Simulation summary

r2SCAN ΔSCF on r2SCAN+rVV10 geometries gives a surface W atom (bonded to 10 W, and to Mo and Cl of the adsorbate; 0.1 Å above the adsorbate-free surface's top heavy atom; one of 4 alike) beside the adsorbed product of the step MoCl4* → MoCl3* + Cl* (earlier: MoCl5 dissociates at its bond to Cl) on pristine W(110) (at a coverage of 0.88/nm²) (remark: its lab check passed, but had no case like this; the product may have lower forms) a core-level W 4f7/2 binding energy (from the Fermi level, calibrated to one measured line) of 31.33 eV, a core-level W 4f7/2 binding-energy shift (relative to the substrate's own line) of -0.06 eV, an initial-state part of the W 4f7/2 shift (relative to the substrate's own line) of -0.02 eV and a final-state (screening) part of the W 4f7/2 shift (relative to the substrate's own line) of -0.04 eV.